DFT results

LiLuTe2 in I41/amd was studied in hybrid DFT (HSE06), where its theoretical lowest direct bandgap equals 1.61 eV.

the Th2Ga(101) surface in I4/mcm was studied in DFT (PBE), where its electron work function equals 3.16 eV.

Be/Te co-doped GaAs (Be: 10^19 cm⁻³, Te: 10^18.5 cm⁻³, growth temperature: 1000 °C, anion share: 0.58) was studied in VASP (PBEsol with hybrid band edges), where its log₁₀ of the hole density in cm⁻³ equals 18.83, its log10 of the solid solubility limit in atoms/cm³ equals 20.53 and its solute supersaturation Δμ equals -0.569 eV.

Within DFT (r2SCAN), ZnGe3AsF in Imma is found to have a total magnetic moment per atom of 0.00 μB/atom.

YAgTe2 in P-421m was studied in r2SCAN+rVV10, where its ρ_calc equals 6.39 g/cm³, its formation energy ΔEcp relative to the most competing phases equals 2 meV atom⁻¹ and its atomization energy per atom equals 4.20 eV per atom. As measured, it has a density of 6.45 g/cm³ (tetragonal, AgGdTe2 type, X-ray).

the CsTlF2(100) surface in P21/c was studied in r2SCAN+rVV10, where its ionization potential equals 5.79 eV.

Within r2SCAN+U, a neutral oxygen vacancy (VO) in Ag6Cr2O9 in Fm-3m (O-rich conditions) is found to have an E_form of -0.32 eV.

Within hybrid DFT (HSE06), BiCdSbO6 in P312 is found to have a theoretical energy band gap of 2.20 eV.

Within DFT (r2SCAN), LiLaSb in I4/mmm is found to have an average volume per atom of 28.0 A^3/atom.

Within DFT (PBE), the KCu4Se3(001) surface in P4/mmm is found to have a specific surface energy of 0.25 J/m².

Within our DFT code (r2SCAN), cation-initiated GaIn3P4 on GaAs under −0.9% strain (remark: positive if it keeps its carrier in the second material) is found to have a valence-band discontinuity ΔEV of 0.258 eV and a ΔECB of 0.131 eV.

Within hybrid DFT (HSE06), CuP3 in I-42d is found to have a theoretical energy band gap of 1.05 eV.

Within r2SCAN+rVV10, Zr2HgH2 in I4/mmm is found to have a ρ_calc of 9.20 g/cm³, a formation energy ΔEcp relative to the most competing phases of 18 meV atom⁻¹, an atomization energy per atom of 3.96 eV per atom and a DOS at EF of 0.59 per eV per atom.

HoAgPb in P63mc was studied in DFT (r2SCAN), where its ρ_calc equals 10.89 g/cm³, its formation energy ΔEcp relative to the most competing phases equals -61 meV atom⁻¹ and its DOS at EF equals 0.13 per eV per atom.

0.8-micron-thick GaP with 1E15/cm³ doping was studied in VASP (PBE) (remark: an upper limit), where its log10 tunneling leakage at breakdown equals -20 A/cm².

MgNi2Ga in Fm-3m was studied in DFT (r2SCAN), where its E_form equals -0.31 eV per atom.

Within DFT (r2SCAN), NdPS in Pnma (remark: 4f moments left out) is found to have a total magnetic moment per atom of 0.00 μB/atom.

Within hybrid DFT (HSE06), TlSi2P3 in P-4m2 is found to have a theoretical energy band gap of 0.00 eV.

Within DFT (r2SCAN), RaBaO2 in P4/mmm is found to have an E_form of -2.63 eV per atom.

DyNiB4 in I4/mmm was studied in DFT (r2SCAN), where its ρ_calc equals 7.35 g/cm³, its formation energy ΔEcp relative to the most competing phases equals -33 meV atom⁻¹ and its DOS at EF equals 0.28 per eV per atom.

Within DFT (r2SCAN), Nb8AsSe in Amm2 is found to have an average volume per atom of 17.9 A^3/atom.

Within r2SCAN+rVV10, PbSb2F12 in Pa-3 is found to have an average volume per atom of 14.7 A^3/atom.

Within DFT (r2SCAN), CaNd2Pd2 in C2/m is found to have a ρ_calc of 6.73 g/cm³ and a DOS at EF of 0.604 per eV per atom.

Within DFT (r2SCAN), NaHf4Ru3Au2 in P4/mmm is found to have an E_form of -0.66 eV per atom.